With r2SCAN, we obtain for scandium tantalate (ScTaO₄) (#65) (remark: doubtful: it includes the strain energy of another functional's geometry) a ΔE_f of -3.46 eV per atom. Calculations on paraelectric lithium tantalate with r2SCAN (remark: doubtful) yield a m_e* of 0.65 m0. Calculations on LaYNi2C4 (Pmm2) (2 + 2 superlattice) with PBE yield a theoretical density of 6.200 g cm⁻³, an average nearest-neighbor distance of 1.856 angstrom, an a of 3.801 angstrom, a b-axis length of 4.551 angstrom, a c of 12.18 angstrom and an avg. distance from La to its 14 NNs of 2.890 angstrom. Calculations on ordered K₀.₅Li₀.₅NbO₃ (#146) with r2SCAN+D3(BJ)-ATM yield a ΔE_f of -2.75 eV per atom. With r2SCAN+rVV10, we obtain for SnGe3S2TeSe (Pm) (1 + 1 superlattice) (remark: doubtful) a m_e* of 0.40 m0. With PBE, we obtain for Sc₂InN₃ (#71) a ΔE_f of -1.13 eV per atom. Calculations on Zr₂CN (#164) (superlattice with 1/1 periodicity) with TPSS yield an average DOS within approximately ±0.4 eV of the Fermi level of 0.339 states/eV per atom. With r2SCAN+D3(BJ), we obtain for a two-dimensional (2D) nanosheet of Ge₂P₂Te an average DOS within approximately ±0.2 eV of the Fermi level of 0.354 states/eV per atom. Calculations on K₂SeBr₃Cl₃ (#160) (superlattice with 1/1 periodicity) with SCAN (remark: doubtful) yield a m_e* of 0.45 m0. Calculations on a two-dimensional (2D) nanosheet of indium monoselenide (InSe) with PBEsol yield an E_vac − E_CBM of 4.21 eV. With MACE-MPA-0 (machine-learned potential), we obtain for ordered Ge₀.₅Si₀.₅O₂ (#4) a ΔE_f of -2.38 eV per atom. Calculations on a two-dimensional (2D) nanosheet of gallium(II) selenide (GaSe) (two monolayers stacked with a 180° twist, selenium above gallium) with LDA yield an interlayer binding energy of the bilayer of 0.144 J/m². Calculations on ordered PdGe₀.₅Si₀.₅ (#26) with WC yield a computed electronic band gap of 0.00 eV. Calculations on Pt3PdSi4 (Pm) with PBE (remark: doubtful: it includes the strain energy of another functional's geometry) yield a ΔE_f of -0.63 eV per atom. With optB86b-vdW, we obtain for MnFeNi2Ge2 (P-3m1) (1 + 1 superlattice) an atomic volume of 12.2 Å^3/atom. With mBJ, we obtain for Cd4S2TeSe (Pm) (1 + 1 superlattice) a m_e* of 0.21 m0. With r2SCAN, we obtain for a sheet of SnSe2 (two layers, parallel, Se over Se) a computed electronic band gap of 0.96 eV. Calculations on a sheet of MoSeTe (two layers, turned 180°, Te over Se) with vdW-DF (remark: doubtful) yield an IP of 5.73 eV. With PBE, we obtain for Pd₃CoS₂Te₂ (#156) (remark: doubtful: the average over energy may be far from the value at the Fermi level itself, and can even change the other way) an average DOS within approximately ±0.4 eV of the Fermi level of 0.695 states/eV per atom. Calculations on ordered Sc₀.₅Al₀.₅N (#123) with PBE yield a hole conductivity effective mass (directional harmonic mean) of 0.288 m0. Calculations on NbWAl₁₀ (#150) (superlattice with 2/2 periodicity) with WC (remark: doubtful) yield an average DOS within approximately ±0.4 eV of the Fermi level of 0.309 states/eV per atom. Calculations on a two-dimensional (2D) nanosheet of cobalt dioxide (CoO₂) (bilayer, parallel stacking, O over Co) with PBE+D3(BJ) yield a WF of 7.68 eV. With PBEsol, we obtain for ScInAlN3 (Cm) (remark: doubtful: it includes the strain energy of another functional's geometry) a ΔE_f of -1.08 eV per atom. Calculations on Mn₆AgZnCN (#123) (superlattice with 2/2 periodicity) with PET-OMat-S (machine-learned potential) yield an atomic volume of 11.8 Å^3/atom.